Calculated properties

Formula	System	Theory	Remark	Ta 6s weight in the hole orbital created by vertical ionization [%]	Ta 5d weight in the hole orbital created by vertical ionization [%]	Hole-orbital weight outside the occupied free-atom shells (vertical ionization) [%]	Root-mean-square orbital radius r_rms of the electron removed by vertical ionization [Å]
gaseous Ta(NtBu)F	name: (tert-butylimido)fluorotantalum	ωB97M-V//ωB97X-D3(BJ)	spin-contaminated	56	36	6	1.7